Calculated properties

crystal, space group, system, functional, remark, highest-frequency Γ mode without LO–TO splitting [1/cm]
Co3Mn4Pt, "P4/mmm, tetragonal", -, GGA-PBEsol, without LO-TO splitting, 317
FeSn5, "I4/mcm, tetragonal", -, GGA-PBEsol, without LO-TO splitting, 145
PtGeTe, Pca21, -, MACE-MPA-0 (machine-learned potential), without LO-TO splitting, 205
In3Nb2Sc, "Cmmm, orthorhombic", -, PET-MAD-S 1.6 (machine-learned potential), without LO-TO splitting, 236
Pt3Ta, "I4/mmm, tetragonal", -, r²SCAN, without LO-TO splitting, 180
CuF6GeRb, "P312, trigonal", -, r²SCAN, without LO-TO splitting, 594
Ag8Si, I4/mmm, -, GFN1-xTB (tight binding), without LO-TO splitting, 162
Fe7Ni3PdPt3, "P4mm, tetragonal", -, r²SCAN, without LO-TO splitting, 279
CoCu4Ni3, "P4mm, tetragonal", -, MACE-MPA-0 (machine-learned potential), without LO-TO splitting, 257
hcp Ni, P63/mmc, -2% biaxial strain in the (10-10) plane, r²SCAN, without LO-TO splitting, 304
Co3Pt2, "P-3m1, trigonal", -, SevenNet-0 (machine-learned potential), without LO-TO splitting, 237
MgPd2Ag, P4/mmm, -, MACE-MPA-0 (machine-learned potential), without LO-TO splitting, 224